Formula  Case  Method  Remark  Result
an isolated pair of neutral Ga and Cd atoms  lowest electronic state found, head-on collision, by centre-of-mass energy  scalar-relativistic Hartree-Fock  not checked against measurements  distance of closest approach (at 1 eV) 2.323 Å; distance of closest approach (at 3 eV) 2.021 Å; distance of closest approach (at 10 eV) 1.679 Å; distance of closest approach (at 30 eV) 1.394 Å; distance of closest approach (at 100 eV) 1.119 Å; distance of closest approach (at 300 eV) 0.879 Å
the aqueous cleavage of the W-O bond of WO2(OH)-OWO2OH (a cluster model of WO3) by F⁻  3 further explicit waters, etchant at 1 mol/L, a path on which the metal first binds the new group  DLPNO-CCSD(T)/CBS//B3LYP-D4 plus ωB97M-V/SMD solvation  this method missed its lab check; includes the metal's uptake of water; the metal may hold too few waters; forms with a further bridge, which can be much lower, were left out  Gibbs energy of the reactant complex relative to the separated reactants (25 °C) -21.3 kJ/mol; Gibbs energy of the first transition state relative to the separated reactants (W-F forms and H transfer, 25 °C) -1.6 kJ/mol; Gibbs energy of the first intermediate relative to the separated reactants (with the bond whole and a new group other than water on the metal, 25 °C) -41.0 kJ/mol; Gibbs energy of the second transition state relative to the separated reactants (H transfer, 25 °C) -27.7 kJ/mol; Gibbs energy of the second intermediate relative to the separated reactants (with the bond whole and a new group other than water on the metal, 25 °C) -33.7 kJ/mol; Gibbs energy of the third transition state relative to the separated reactants (W-O breaks, 25 °C) -11.2 kJ/mol
V_Hf center (V = vanadium) in free-standing monolayer HfS₂ (1T polytype)  -  HSE  such sites, shapes and spins missed their lab check  distance from the V atom to its nearest neighbour, S (charge -2) 2.56 Å; Bader charge of the V atom (charge -2) 1.35 e
the gas-phase reaction ZrCl3(NiPr2) → ZrHCl3 + iPrN=CMe2  -  CCSD(T)//PBE0-D3(BJ)  not checked against measurements  reaction enthalpy at 298 K 225.1 kJ/mol